Calculated properties

crystal	symmetry	case	method	remark	result
a-InZnO (In:Zn = 1:2)	-	O atom (bonded to 1 In and 3 Zn at 1.94 to 2.14 Å) (the lower in coupling of 2 such), quenched structure 2, no defects	r2SCAN	such values missed their lab check; a learned potential made the glass	¹⁷O QCC (C_Q) 2.89 MHz; asymmetry parameter of the nuclear quadrupole interaction 0.17
(101)-oriented α-cristobalite SiO2 with 4.9 single surface silanol groups per square nanometer	-	etch step (*O)2ZrF2 + HF(g) + H2O(g) → (*O)ZrF3···*OH + H2O(g) (HF adding across the Zr-O back bond, with H2O as the proton's relay; once the site has reacted with 1 HF; Zr in place of the reacting Si atom; the site also has a dative bond to *OH), supercell cross-section 1.63 nm²	HSE06-D3(BJ)//r²SCAN+rVV10	-	calculated thin-slab bandgap (before the etch step, surface states included) 7.48 eV; energy of the highest occupied state of the initial slab, referenced to vacuum -9.23 eV; vacuum-aligned LUMO level of the starting slab -1.74 eV; calculated transition-state bandgap of the thin slab with surface states 7.60 eV; calculated E_LUMO − E_HOMO of the reacted thin slab (surface states counted, any gas product removed) 7.62 eV; vacuum-referenced energy of the slab's highest occupied state after reaction and desorption of any volatile product -9.40 eV
MnP-type RhSi(010) with a flat, clean surface	-	primitive surface cell	r2SCAN	not checked against measurements	interband reflection fraction for electrons 0.30
CuAl2	I4/mcm, tetragonal	migration of the carbon interstitial	PBEsol on rescaled r²SCAN geometries	not checked against measurements	classical migration barrier in the [001] direction (no zero-point correction) 0.73 eV; energy barrier for [001] diffusion with zero-point vibrational energy from r2SCAN 0.69 eV
SnH3I⁻(g) → SnH2I⁻(g) + H(g)	-	-	ωB97M-V//ωB97X-D3(BJ)	not checked against measurements	ΔE_diss(0 K) 1.33 eV
NiSi2 growth by thermal ALD on the silicon-terminated (111) surface of NiSi2 with Ni(C3H5)(C5H5) as the first precursor and SiH2I2 as the second	-	doses: 10 Pa for 2 s then 100 Pa for 10 s, with 5 s purges	a mean-field microkinetic model on optB88-vdW//rev-vdW-DF2 (worse than guessing on published processes)	this model missed its lab check; growth from the precursor alone may be false; the model has no sink for the precursor's carbon, so any that stays limits growth; some by-products' volatility is assumed; self-limited growth, off the film's composition, with solid C favoured	net Ni GPC at 300 °C 0.99 atoms/nm²; net Si GPC at 300 °C 0.57 atoms/nm²
surface reaction ZnCl2_ads → ZnCl_ads + Cl_ads on single-crystal Rh(111)	-	-	rev-vdW-DF2	this method missed its lab check	barrier height from the adsorbed reactant to the transition state 0.12 eV; apparent activation barrier, referenced to the gas-phase reactant -1.74 eV
a bilayer of MoSSe (Se-Mo-S from the bottom) on MoSSe (S-Mo-Se from the bottom) in AbA BcB stacking	-	sites lettered from the bottom, anions in capitals	r²SCAN+rVV10	not checked against measurements	energy of the valence band top at the Gamma point measured from the vacuum level above -6.063 eV; wavefunction weight on layer 1 from the bottom at the valence band edge Ev 45 %; wavefunction weight on layer 2 from the bottom at the valence band edge Ev 55 %; CBM at 0.55 of Γ→K vs. vacuum (top surface) -4.611 eV; projected weight of the lowest-energy conduction band state on layer 1 from the bottom 56 %; projected weight of the lowest-energy conduction band state on layer 2 from the bottom 44 %
slab model of the orthorhombic Pca21 HfO2 (001) surface (free-standing, 6 cation layers)	-	c as the polar axis, each termination takes up 1 NH3 per cell of area 26 Å², terminations named for their as-cleaved polarity	r²SCAN+rVV10	not checked against measurements	energy of the parent bulk crystal relative to the bulk monoclinic (P21/c) phase 44.8 meV per cation
Hf(OiPr)4 adsorbed on Mo(110), with half a layer of O in threefold hollows (2×1)	-	molecular adsorbate, areal density 0.55 nm⁻²	r²SCAN+rVV10	not checked against measurements; counts from the monomer, though the vapour can be largely dimers	adsorbate binding energy Eb (more negative = stronger binding) -3.24 eV
reaction SiHF3* → SiF3* + H* on Ru/Si-terminated CsCl-type RuSi(110)	-	-	harmonic transition-state theory on rev-vdW-DF2	this method missed its lab check on barriers; the path may rise further; it probably has a faster way to split; only an estimate, as no saddle converged	common logarithm of the rate constant of the back reaction in s⁻¹ per site, at 300 °C and unit coverages 3.8; reactive sticking coefficient at 300 °C (log10) -1.9
Mo((CH3)3CN)(N(CH3)2)2 adsorbed on Si-terminated hexagonal MoSi2(10-11)	-	-	RPBE//rev-vdW-DF2	the same calculation in rev-vdW-DF2 missed its lab check	formation energy w.r.t. Mo(s) + CH4(g) + NH3(g) + H2(g) 8.83 eV
a-InGaZnO4 (cooling rate 3 K/ps)	-	O atom (bonded to 1 In and 2 Zn; 3.64 Å from the defect) at an O vacancy holding one H (charge +1; as H on metal; the missing O was bonded to 1 In and 2 Ga; nearest metals Ga at 1.5 Å, Ga at 2.0 Å, In at 2.5 Å, In at 3.2 Å and Ga at 3.6 Å)	LAK on r²SCAN geometries	such values missed their lab check; a learned potential made the glass; includes a lasting rearrangement of the glass; the sign means little, as η is near 1	¹⁷O QCC (C_Q) 1.79 MHz
aqueous cleavage of the Si-H bond of Si(SiH3)(NH2)(OH)-H (a cluster model of silicon with nitrogen) by water	-	associative pathway in pure water, 3 extra explicit H2O	r²SCAN-D4/SMD//B3LYP-D4	this method missed its lab check; probably overstates the barrier, as another protonated group would leave first	Gibbs free energy barrier at 25 °C (largest rise from the reactants or any preceding minimum) 64.0 kJ mol⁻¹; lg(k/s⁻¹) per bond from Eyring theory in pure H2O at 25 °C 1.6
amorphous WO3, OH coverage 4.1 nm⁻² (native WOx model)	-	reaction [C4H9S]* + MoO2Cl2 → Cl* + [C4H9S]MoO2Cl at a full inhibitor layer of butanethiol (bound by BuSH + OH* → C4H9S* + H2O; 4.1 per nm²), less one molecule per cell,, simulation cell cross-section 1.46 nm²	optB88-vdW//r²SCAN+rVV10	not checked against measurements; from a constrained structure, not a true saddle; one patch of a glass that a learned potential made	ΔETS (vs. separated reactants) 0.21 eV; ETS − EIS, with the adsorbed state as initial state (IS) 1.22 eV
tetragonal PbTiO3 with Bi replacing Pb at a head-to-tail 90° (101) domain wall	-	charge: +1, defect position (nonpolar parent cell): (0, 0, 0), domain-wall area per defect: 89 Å²	r²SCAN+rVV10	not checked against measurements; a lower bound	barrier to domain-wall motion in the defect-free reference, same wall area 0.043 eV
gaseous TiOI	-	name: iodooxotitanium	r²SCAN-D4//ωB97X-D3(BJ)	not checked against measurements; not a one-electron transition, so may not be a spectrum's first strong band; probably a little low, as the bonds to iodine come out too short	electron affinity at the fixed neutral geometry 1.56 eV
Al(CH3)ClI adsorbed on Al/Sc-terminated Al3Sc(111)	-	-	detailed balance with unit sticking on RPBE//rev-vdW-DF2	the same calculation in rev-vdW-DF2 missed its lab check on binding energies; some starts fell apart, so it may be short-lived	desorption rate constant at 200 °C, log10(k/s⁻¹) 6.7; desorption rate constant at 300 °C, log10(k/s⁻¹) 8.5; desorption rate constant at 400 °C, log10(k/s⁻¹) 9.8
amorphous Al2O3 with 7.2 OH per 100 Å² of surface	-	reaction O-[C4H12NSi]* + WCl5 → O-WCl4* + [C4H12NSi]Cl at a full inhibitor layer of bis(dimethylamino)dimethylsilane (bound by SiMe2(NMe2)2 + H* → SiC4H12N* + C2H7N; 1.8 per nm²), A = 1.11 nm², P = 10 Pa	transition-state theory on HSE06-D3(BJ)//r²SCAN+rVV10	not checked against measurements; from a constrained structure, not a true saddle; one patch of a glass that a learned potential made; the slab has a lower form; the true top may be higher; with estimated vibrations	base-10 logarithm of the per-site net rate in s⁻¹ at 250 °C, assuming no competing reactions 3.8; base-10 logarithm of the per-site net rate in s⁻¹ at 400 °C, assuming no competing reactions 2.8; base-10 logarithm of the per-site net rate in s⁻¹ at 550 °C, assuming no competing reactions 2.2
the second transition state in the aqueous oxidation of the Si-Sb bond of SiH2(OH)-SbH2 (a cluster model of antimony-doped silicon) by HO2⁻	-	3 further explicit waters, etchant at 1 mol/L, multistep oxidation; at this point: Sb-O forms, Si-Sb breaks and O-O breaks	B3LYP-D4/C-PCM	-	silicon–antimony separation along the bond to the leaving group 2.902 Å; imaginary frequency magnitude 344 cm⁻¹
breaking of the Si-O bond in a cluster model of SiO2, Si(OH)3-OSi(OH)3, on reaction with F⁻ in the aqueous phase	-	no further explicit waters, etchant at 1 mol/L, associative path	LC-ωPBE-D3(BJ)/SMD//B3LYP-D4	this method missed its lab check; with so few waters the separated reactants lie too high, so the etchant seems too reactive	Gibbs energy change ΔG for forming the prereaction complex from the separated reactants at 25 °C -61.3 kJ mol⁻¹; G_rel of the 1st TS (forming Si–F bond, 25 °C, zero at separated reactants) -33.0 kJ mol⁻¹; relative Gibbs energy of the intermediate adduct (25 °C, separated reactants taken as zero) -54.6 kJ mol⁻¹; ΔG‡(TS2) with respect to the separated reactants for Si–O bond scission at 25 °C -12.5 kJ mol⁻¹; free energy of the product complex with respect to the isolated reactants at 25 °C -27.4 kJ mol⁻¹
unsupported 8-cation-layer Hf0.5Zr0.5O2 (111) slab cleaved from the monoclinic P21/c phase	-	Hf and Zr alternating from plane to plane, clean and uncapped	r²SCAN+rVV10	not checked against measurements	diagonal component of the surface stress tensor along the 7.29 Å cell edge (tension positive) 4.68 N/m; transverse surface stress (90° to the 7.29 Å cell axis, tensile > 0) 1.97 N/m; magnitude of the surface stress fxy (x along the 7.29 Å cell edge) 1.41 N/m
amorphous In-Ga-Zn oxide (In:Ga:Zn = 1:2:1)	-	O atom (bonded to 1 In and 2 Ga; 2.79 Å from the defect) at an O vacancy holding one H (charge +1; as H on metal; the missing O was bonded to 3 In and 1 Ga; nearest metals In at 1.9 Å, In at 2.5 Å, In at 2.6 Å, Ga at 2.7 Å and Zn at 3.0 Å)	HSE06 on r²SCAN geometries	such values missed their lab check; a learned potential made the glass; includes a lasting rearrangement of the glass	¹⁷O QCC (C_Q) 5.76 MHz
reaction of adsorbed CH with adsorbed O to form adsorbed OH and adsorbed C on Ru(0001)	-	-	optB88-vdW//rev-vdW-DF2	not checked against measurements	reaction energy for separately adsorbed reactants and products 0.81 eV
Si	Fd-3m, cubic	W on an interstitial site at the Frank sessile partial dislocation of interstitial type, Burgers vector 1/3⟨111⟩, line along ⟨110⟩, fault plane (111), core structure: 5/7 ring, with every atom fourfold, one defect per 15.4 Å of line	r2SCAN	-	nearest-neighbor distance of W at the dislocation core, charge state 0 2.31 Å; Löwdin atomic charge of W at the dislocation core (defect charge state 0) 0.16 e; distance from the dislocation core center to the most stable site, q = 0 0.9 Å; excess Voronoi volume of its most stable site in the clean dislocation core, for charge state 0 1.5 %
gas-phase reaction SiMe3(NHEt) → SiMe3(NH2) + C2H4	-	-	transition-state theory on ωB97M-V//PBE0-D3(BJ)	not checked against measurements	base-10 logarithm of the high-pressure limiting rate constant (in s⁻¹) at 200 °C -18.7; base-10 logarithm of the high-pressure limiting rate constant (in s⁻¹) at 300 °C -13.1; base-10 logarithm of the high-pressure limiting rate constant (in s⁻¹) at 400 °C -9.2
gas-phase reaction Ti(C5Me5)(OMe)3 + NH3 → Ti(C5Me5)(NH2)(OMe)2 + MeOH	-	-	transition-state theory on ωB97M(2)//PBE0-D3(BJ)	not checked against measurements; the saddle lies below the separated products; the barrier from the reactants' complex may be much higher	log10 k_eff (s⁻¹) per molecule at 100 Pa co-reactant pressure and 200 °C -5.3; log10 k_eff (s⁻¹) per molecule at 100 Pa co-reactant pressure and 300 °C -4.1; log10 k_eff (s⁻¹) per molecule at 100 Pa co-reactant pressure and 400 °C -3.1
NbH + H⁻ channel of DEA to gaseous NbH2	-	-	PBE0-D3(BJ)//ωB97X-D3(BJ)	not checked against measurements	thermodynamic threshold energy at 0 K 1.99 eV
gaseous GeCl2(StBu)	-	name: (tert-butanethiolato)dichlorogermanium	ωB97M-V//ωB97X-D3(BJ)	not checked against measurements	EA_ad 3.33 eV
wz-Al0.67Sc0.33N with a cation-site Y concentration of 8.33%	-	(0001) film, εxx = εyy = +3%, single SQS cell (Al28Sc16Y4N48)	r²SCAN+rVV10	-	mass density 3.556 g/cm3; effective polar phonon frequency for E ⊥ c 556 cm⁻¹; effective polar phonon frequency along c 401 cm⁻¹
gaseous OF2	-	name: oxygen difluoride	ωB97X-D3(BJ)	-	ω_1 (harmonic, 3 modes in ascending order) 510 cm⁻¹; ω_2 (harmonic, 3 modes in ascending order) 972 cm⁻¹; ω_3 (harmonic, 3 modes in ascending order) 1072 cm⁻¹
GaN	-	complex of substitutional silicon on the gallium site and the nitrogen vacancy, overall spin moment 0 μB when the defect charge is +2, 1 μB when it is +1	HSE06	the pair isn't bound at some charges; such barriers missed their lab check, and real ones can be far lower	classical electron trapping barrier from configuration-coordinate potential energy curves, defect charge +2 before capture 0.03 eV; electron capture barrier from Marcus theory (initial charge state +2) 0.02 eV; Eb,p (classical, CC diagram, q = +1 before capture) 1.19 eV; Marcus hole-capture barrier, q = +1 1.01 eV